First-principles data

[HSE06] stannite Cu2CdSiTe4 [I-42m], (001) surface, ending in half a plane of Cu over 2 Te, from the bulk band edges: electron affinity χ = 3.64 eV
[r2SCAN+rVV10] GST124 [R3m, no. 160]: exfoliation energy per unit area = 19.6 meV/Å^2, E_exfol/atom = 43 meV/atom, E_exf (lower-energy stacking) = 21.0 meV/Å^2, ΔV_vac across the monolayer = 0.54 eV
[HSE06] h-boron nitride [P6₃/mmc, no. 194], (0001) surface, BN-terminated, with BN beneath, from the bulk band edges: electron affinity χ = 1.08 eV [experimental value: BN (cubic, F-43m): electron affinity = -0.3 eV]
[r2SCAN+rVV10 with HSE06 band edges] Cs1 Te3 Tm1 Zn1 [Cmcm, no. 63], Tm antisite on the Zn site, optimal growth conditions for forming the defect (remark: further charges may be stable): formation energy at the VBM for charge state +1 = 0.18 eV, formation energy at the VBM for charge state -1 = 4.06 eV
[r2SCAN+rVV10] B1 lanthanum monosulfide, (111) surface, terminated by a half-occupied layer of La, with S beneath: displacement of surface lanthanum atoms away from the middle of the slab = -0.28 angstrom
[r2SCAN+rVV10 with HSE06 band edges] S3 Se1 Sr4 [C2/m, no. 12], N replacing Se, optimal growth conditions for forming the defect: ΔH_f (E_F = E_VBM + E_g/2) = 1.46 eV
[HSE06] hafnium oxide [Pca2₁, no. 29], Al-Ti pair (Al_Hf–Ti_Hf) (remark: Al_Hf–Ti_Hf(-8) may not be converged; some electrons of Al_Hf–Ti_Hf(-8) may be the host's own): E(8−/3−) - E_VBM = 5.99 eV, E_CBM - E(8−/3−) = 0.10 eV
[r2SCAN] Co1 Ga1 V6 [Pm3̄, no. 200], (110) surface, CoGa-terminated, with 2 V beneath: workfunction = 4.74 eV